First-principles data

Sr2YAgSe4 (P2/m), at 2 GPa; DFT-PBEsol; min. optical phonon freq. at Γ (imag. as negative) 14.41 cm-1
InAl3P3As (Pmm2), at 4.5 GPa; r2SCAN+D4; min. optical phonon freq. at Γ (imag. as negative) 71.80 cm-1; mean clamped-ion dielectric constant 7.911; directionally averaged long-wavelength refractive index 2.813
Be4IrAl (F-43m); DFT-PBEsol; min. optical phonon freq. at Γ (imag. as negative) 254.1 cm-1; extraordinary minus ordinary refractive index 0.000
CdAt2 (R-3m), at 2 GPa; PET-MAD-S 1.6+D3(BJ) (machine-learned potential); min. optical phonon freq. at Γ (imag. as negative) 46.66 cm-1
Al$_4$N$_3$P (Pm, #6); DFT-PBEsol; min. optical phonon freq. at Γ (imag. as negative) 152.1 cm-1
MoNbVP$_3$ (R3, #146), (0001) biaxial strain, ε = -1.6%; DFT-PBEsol; min. optical phonon freq. at Γ (imag. as negative) 210.8 cm-1
Ba2LaBiO6 (R-3); MACE-MPA-0 (machine-learned potential); min. optical phonon freq. at Γ (imag. as negative) 37.67 cm-1
SnZrS$_2$Se$_2$ (Pm, #6); r2SCAN+rVV10; min. optical phonon freq. at Γ (imag. as negative) 57.44 cm-1